{"formula": "BeAg2I2Br2", "sg": "Fmm2", "xc": "rSCAN", "remark": "doubtful: it includes the strain energy of another functional's geometry", "energy relative to the composition-weighted average of BeAg2I4 and BeAg2Br4 in their I-42m forms [meV per atom]": -1.567}
{"formula": "NiTaAs", "sg": "P63/mmc, hexagonal", "xc": "HSE12s", "remark": "without LO-TO splitting", "maximum zone-center phonon frequency (no LO-TO splitting) [cm⁻¹]": 360}
{"formula": "BaSr2CaTe4", "sg": "P2/m", "xc": "DFT-PBEsol", "orientationally averaged effective hole mass (harmonic average) [m_0]": 0.358, "VRH shear modulus G [GPa]": 21.03, "VRH-averaged elastic modulus E [GPa]": 52.73, "polycrystalline Poisson's ratio ν (Hill average)": 0.254, "vL (polycrystal) [km/s]": 3.596}
{"formula": "silver gallium ditelluride", "sg": "I-42d, tetragonal", "xc": "DFT-HSE06", "calculated band gap [eV]": 1.19, "experimental value": "band gap = 1.32 eV (chalcopyrite, 298 K, direct)"}
{"formula": "NiPdB2", "sg": "Pmn21, orthorhombic", "xc": "DFT-r2SCAN", "intrinsic resistivity at 300 K [μΩ-cm]": 29.1}
{"formula": "TaIrGe", "sg": "P-6m2", "case": "on the lattice of HfIrGe", "xc": "DFT-r2SCAN", "electronic DOS in a window of about ±0.2 eV centered on the Fermi energy [states/eV per atom]": 0.240, "avg. Fermi velocity vF [10⁵ m/s]": 4.124, "direction-averaged Drude plasma frequency [eV]": 2.732, "unscreened plasma energy in the basal plane [eV]": 2.670, "c-axis Drude plasma frequency [eV]": 2.854, "ρ × λ (directional average) [10⁻¹⁶ Ω m²]": 35.32}
{"formula": "VTiSi", "sg": "P4/nmm, tetragonal", "case": "-1% uniaxial strain along [100]", "xc": "DFT-HSE06", "atomic volume [Å³/atom]": 14.2}
{"formula": "Al6TeO12", "sg": "R-3", "xc": "DFT-PBEsol", "remark": "doubtful", "electron effective mass m* [m_0]": 0.53}